First-principles data

Crystal, Symmetry, Method, Computed band gap [eV]
O, Cmme, HSE06+D3, 2.06